Hf2TaNb3C6 (P-3m1), neutral Ta on the Hf site (Ta_{Hf}), 36-atom cell
functional: HSEsol
density of states within about 0.4 eV of the Fermi energy: 0.264 states/eV per atom

Ti2Co, (001)-oriented film, about 10 Å thick ({100} on the underlying cubic axes), with V for the outermost Ti
functional: MS-PBEl
vacuum work function: 3.80 eV

Ca2SiS4 (Fddd), (010) surface, 11.9 Å film
functional: DFT-HSE06
calculated band-gap energy: 3.68 eV

RbVN2 (I-42d)
functional: MACE-MPA-0 (machine-learned potential)
V/N: 17.3 Å³/atom

NiAu2Sb6 (P-31m), neutral Xe interstitial, 27-atom cell, from the pure elements
functional: DFT-r2SCAN
energy of formation: 3.67 eV

Co5Ni2, (001)-oriented film, about 11 Å thick ({210} on the underlying cubic axes), with Fe for the outermost Co
functional: DFT-r2SCAN
density of states within about 0.2 eV of the Fermi energy: 0.834 states/eV per atom
electron spin polarization in an energy window around E_F: -64.08 %
largest on-site spin moment: 3.263 μ_B

4H-silicon carbide (P6_3mc)
functional: DD-r2SCANH
calculated maximum bandgap in the neighbourhood of the Fermi energy: 3.510 eV
calculated E_LUMO − E_HOMO: 3.510 eV
measured: band gap 3.1 eV (4H, 298 K)

Ag3LaGa2O6 (C2/m)
functional: DFT-PBEsol
V/N: 13.8 Å³/atom

In6GaAs7 (R3m)
functional: r2SCAN+D3(BJ)
calculated E_LUMO − E_HOMO: 0.083 eV

Ru3Ir2Co (P-3m1)
functional: DFT-PBEsol
magnetic moment: 0.21 μB/atom

(100)-oriented In4GaAs5 surface (I-4), 19.0 Å film
functional: DFT-HSE06
remark: doubtful: it includes the strain energy of another functional's geometry
E_surf: 0.85 J/m2

BaCdBiF (P4/nmm), (100) surface, 6.9 Å film
functional: DFT-r2SCAN
E_surf: 0.52 J/m2